r2SCAN meta-GGA gives a Zn atom (neighbours O at 1.85, 1.88, 2.08 and 2.09 Å; nearest metal In at 3.10 Å; 2.75 Å from the defect) at interstitial H (charge +1; as a hydroxyl; nearest metals In at 2.4 Å, In at 2.6 Å, Zn at 2.8 Å, Zn at 2.8 Å and Ga at 2.8 Å) in amorphous phase of InGaZnO$_4$ (270 K/ps quench) (remark: such values missed their lab check; a learned potential made the glass) an electric quadrupole interaction constant C_Q(⁶⁷Zn) of -30.4 MHz and an electric field gradient asymmetry parameter of 0.76.